HSE06 predicts that PbY7Ca4O16 (C2/m) (distant pair) has a shortest distance between the two Pb atoms of 6.788 Å.